{"formula": "beta-Ga2O3 (C2/m) containing 1.6×10²¹ tellurium atoms per cubic centimeter in place of 4.17% of its gallium atoms", "case": "periodic array of neutral dopants, site beside 6 O, at the undoped r2SCAN lattice, site symmetry m, no spin-orbit coupling", "xc": "r2SCAN meta-GGA", "remark": "not checked against measurements; another form is close in energy, and other methods may prefer it", "theoretical average energy above E_V of the second-lowest majority-spin defect band in the gap [eV]": 3.22, "theoretical E − E_V at the bottom of the second-lowest majority-spin in-gap impurity band [eV]": 3.05, "theoretical upper edge of the second-lowest majority-spin in-gap impurity band relative to the VBM [eV]": 3.32, "fractional occupancy of the second-lowest impurity band in the band gap, majority spin [%]": 100, "localisation on Te of the next-to-lowest majority-spin impurity band in the gap [%]": 52, "weight of the second-lowest majority-spin in-gap impurity band on the atoms neighboring Te [%]": 31}
{"formula": "F-43m 3C-SiC with Mn impurities filling 3.12% of the C sites (N_Mn = 1.5×10²¹ cm⁻³)", "case": "neutral dopant array, unrelaxed cell (undoped r2SCAN lattice), site symmetry m, SOC off", "xc": "HSE06 on r²SCAN geometries", "remark": "not checked against measurements; another form is close in energy, and other methods may prefer it", "theoretical average energy above E_V of the second-lowest majority-spin defect band in the gap [eV]": 0.83, "theoretical E − E_V at the bottom of the second-lowest majority-spin in-gap impurity band [eV]": 0.76, "theoretical upper edge of the second-lowest majority-spin in-gap impurity band relative to the VBM [eV]": 0.93, "fractional occupancy of the second-lowest impurity band in the band gap, majority spin [%]": 100, "localisation on Mn of the next-to-lowest majority-spin impurity band in the gap [%]": 69, "weight of the second-lowest majority-spin in-gap impurity band on the atoms neighboring Mn [%]": 5}
{"formula": "MgZnO2 (Pmc21) with Mo on 12.5% of the Mg sites (2.6×10²¹ cm⁻³)", "case": "ordered alloy, periodic array of neutral dopants, at the undoped r2SCAN lattice, site symmetry 1, no spin-orbit coupling", "xc": "LAK on r²SCAN geometries", "remark": "not checked against measurements; the host is distorted throughout the cell; another form is close in energy, and other methods may prefer it", "theoretical average energy above E_V of the second-lowest majority-spin defect band in the gap [eV]": 1.99, "theoretical E − E_V at the bottom of the second-lowest majority-spin in-gap impurity band [eV]": 1.74, "theoretical upper edge of the second-lowest majority-spin in-gap impurity band relative to the VBM [eV]": 2.10, "fractional occupancy of the second-lowest impurity band in the band gap, majority spin [%]": 100, "localisation on Mo of the next-to-lowest majority-spin impurity band in the gap [%]": 54, "weight of the second-lowest majority-spin in-gap impurity band on the atoms neighboring Mo [%]": 21}
{"formula": "Re-substituted ZnO (P63mc, Zn-site dopant fraction 2.78%, dopant concentration 1.2×10²¹ cm⁻³)", "case": "periodic array of neutral dopants, at the undoped r2SCAN lattice, site symmetry 1, no spin-orbit coupling", "xc": "LAK on r²SCAN geometries", "remark": "not checked against measurements; another form is close in energy, and other methods may prefer it", "theoretical average energy above E_V of the second-lowest majority-spin defect band in the gap [eV]": 1.04, "theoretical E − E_V at the bottom of the second-lowest majority-spin in-gap impurity band [eV]": 0.66, "theoretical upper edge of the second-lowest majority-spin in-gap impurity band relative to the VBM [eV]": 1.19, "fractional occupancy of the second-lowest impurity band in the band gap, majority spin [%]": 100, "localisation on Re of the next-to-lowest majority-spin impurity band in the gap [%]": 52, "weight of the second-lowest majority-spin in-gap impurity band on the atoms neighboring Re [%]": 23}
{"formula": "F-43m BAs with [O_As] = 2.3×10²¹ cm⁻³ (6.25% of As sites)", "case": "periodic array of neutral dopants, at the undoped r2SCAN lattice, site symmetry mm2, no spin-orbit coupling", "xc": "LAK on r²SCAN geometries", "remark": "not checked against measurements; the valence band edge is ill-defined", "theoretical average energy above E_V of the second-lowest majority-spin defect band in the gap [eV]": 0.78, "theoretical E − E_V at the bottom of the second-lowest majority-spin in-gap impurity band [eV]": 0.55, "theoretical upper edge of the second-lowest majority-spin in-gap impurity band relative to the VBM [eV]": 1.08, "fractional occupancy of the second-lowest impurity band in the band gap, majority spin [%]": 0.0, "localisation on O of the next-to-lowest majority-spin impurity band in the gap [%]": 4, "weight of the second-lowest majority-spin in-gap impurity band on the atoms neighboring O [%]": 54}
{"formula": "MgZnO2 (Pmc21) with 12.5% of the Zn sites occupied by W (2.6×10²¹ cm⁻³)", "case": "ordered alloy, periodic array of neutral dopants, at the undoped r2SCAN lattice, site symmetry m, no spin-orbit coupling", "xc": "LAK on r²SCAN geometries", "remark": "not checked against measurements; the host is distorted throughout the cell; another form is close in energy, and other methods may prefer it; the valence band edge is ill-defined", "theoretical average energy above E_V of the second-lowest majority-spin defect band in the gap [eV]": 2.57, "theoretical E − E_V at the bottom of the second-lowest majority-spin in-gap impurity band [eV]": 2.46, "theoretical upper edge of the second-lowest majority-spin in-gap impurity band relative to the VBM [eV]": 2.66, "fractional occupancy of the second-lowest impurity band in the band gap, majority spin [%]": 100, "localisation on W of the next-to-lowest majority-spin impurity band in the gap [%]": 72, "weight of the second-lowest majority-spin in-gap impurity band on the atoms neighboring W [%]": 16}
{"formula": "HfS2 (P-3m1) with 4.17% V substitution for Hf (6.2×10²⁰ cm⁻³)", "case": "bulk layered crystal, periodic array of neutral dopants, at the undoped r2SCAN+rVV10 lattice, no spin-orbit coupling", "xc": "TASK on r²SCAN+rVV10 geometries", "remark": "not checked against measurements", "theoretical average energy above E_V of the second-lowest majority-spin defect band in the gap [eV]": 0.66, "theoretical E − E_V at the bottom of the second-lowest majority-spin in-gap impurity band [eV]": 0.63, "theoretical upper edge of the second-lowest majority-spin in-gap impurity band relative to the VBM [eV]": 0.67, "fractional occupancy of the second-lowest impurity band in the band gap, majority spin [%]": 0.0, "localisation on V of the next-to-lowest majority-spin impurity band in the gap [%]": 81, "weight of the second-lowest majority-spin in-gap impurity band on the atoms neighboring V [%]": 10}
{"formula": "P63mc 4H-SiC with 6.25% Mn occupancy of the C sublattice (3.0×10²¹ cm⁻³)", "case": "periodic array of neutral dopants, site beside 4 Si (hexagonal), at the undoped r2SCAN lattice, site symmetry m, no spin-orbit coupling", "xc": "LAK on r²SCAN geometries", "remark": "not checked against measurements; another form is close in energy, and other methods may prefer it", "theoretical average energy above E_V of the second-lowest majority-spin defect band in the gap [eV]": 1.10, "theoretical E − E_V at the bottom of the second-lowest majority-spin in-gap impurity band [eV]": 0.77, "theoretical upper edge of the second-lowest majority-spin in-gap impurity band relative to the VBM [eV]": 1.37, "fractional occupancy of the second-lowest impurity band in the band gap, majority spin [%]": 100, "localisation on Mn of the next-to-lowest majority-spin impurity band in the gap [%]": 80, "weight of the second-lowest majority-spin in-gap impurity band on the atoms neighboring Mn [%]": 6}